BLYP+D3(BJ) gives Mg4SSe3 (space group Pmm2) an atomic volume of 25 A^3/atom.